{"compound": "BiLuO2I2", "space_group": "P4mm", "method": "HSE06+D3(BJ)", "calculated band gap [eV]": 2.83}
{"compound": "PtCu2Ag", "space_group": "I-4m2", "method": "LDA (VWN)", "calculated band gap [eV]": 0.00}
{"compound": "AlGa3BAs5", "space_group": "Imm2", "method": "HSE03", "calculated band gap [eV]": 1.11}
{"compound": "AgNa3Br3I", "space_group": "Pm-3m", "method": "GGA-PBEsol", "calculated band gap [eV]": 1.20}
{"compound": "LuNaO2", "space_group": "P63/mmc", "system": "+2% uniaxial strain along [1-100], other dimensions held", "method": "B1WC", "calculated band gap [eV]": 4.85}
{"compound": "GaAlIn2Se4", "space_group": "Cm", "method": "r²SCAN", "calculated band gap [eV]": 0.95}
{"compound": "Al4PAs3", "space_group": "P-4m2", "method": "GGA-PBEsol", "calculated band gap [eV]": 1.22}
{"compound": "monoclinic NiP2", "method": "GAM", "calculated band gap [eV]": 0.60, "measured": "optical gap = 0.73 eV (298 K)"}
{"compound": "NbLa2LiO6", "space_group": "P21/c", "system": "+4.5% shear strain between [001] and [010]", "method": "HSE06", "calculated band gap [eV]": 5.08}
{"compound": "Al2S3", "space_group": "P3m1", "method": "DD-RSH-CAM", "calculated band gap [eV]": 3.28, "measured": "Al2S3 (wurtzite): band gap = 4.1 eV (298 K)"}
{"compound": "CsC2O2", "space_group": "C2/m", "system": "+1.2% uniaxial strain along [010]", "method": "N12-SX", "calculated band gap [eV]": 4.29}
{"compound": "V3Mo3Sn2", "space_group": "R32", "method": "HSE06", "calculated band gap [eV]": 0.00}
{"compound": "BaZrSb2O8", "space_group": "P-3m1", "method": "PBEsol+D3(BJ)", "calculated band gap [eV]": 2.71}
{"compound": "IrAuO2", "space_group": "P63/mmc", "system": "on the lattice of AuAlO2", "method": "LAK", "calculated band gap [eV]": 1.03}
{"compound": "Mg2SSe", "space_group": "R-3m", "system": "+1% biaxial strain in the (0001) plane", "method": "HSE06", "calculated band gap [eV]": 2.92}
{"compound": "Ni3RuSi8", "space_group": "Pm-3m", "system": "+2.4% biaxial strain in the (001) plane", "method": "TPSS", "calculated band gap [eV]": 0.00}
{"compound": "PbSrF6", "space_group": "R-3", "system": "+4.5% shear strain between [1-100] and [11-20]", "method": "mTASK", "calculated band gap [eV]": 5.75}
{"compound": "LiY2AuO2Te2", "space_group": "P-4m2", "system": "+2.4% uniaxial strain along [100], other dimensions held", "method": "HSE06", "calculated band gap [eV]": 1.34}
{"compound": "ZnMgSeS", "space_group": "P1", "system": "-2.4% biaxial strain in the (001) plane", "method": "GLLB-SC", "calculated band gap [eV]": 3.37}
{"compound": "ZnSiPSb", "space_group": "Cc", "system": "-1.5% biaxial strain in the (001) plane", "method": "HSE06", "calculated band gap [eV]": 1.51}
{"compound": "Al2In2PAs3", "space_group": "P3m1", "system": "+1.2% biaxial strain in the (10-10) plane", "method": "DD-RSH-CAM", "calculated band gap [eV]": 1.39}
{"compound": "SiSSe", "space_group": "C2/m", "method": "TASK", "calculated band gap [eV]": 3.62}
{"compound": "Zn4TeSe3", "space_group": "Pm-3m", "method": "r²SCAN", "calculated band gap [eV]": 0.00}
{"compound": "Al3P2As", "space_group": "Imm2", "system": "+0.8% biaxial strain in the (001) plane", "method": "DD-r²SCANH", "calculated band gap [eV]": 2.31}